Calculated properties

Task: estimate the DFT-r2SCAN result for WLaBa2O6 in P4/mnc.
Answer: formation energy -3.02 eV per atom

Task: estimate the DFT-r2SCAN result for GaPr3Si3 in Imm2.
Answer: formation energy -0.80 eV per atom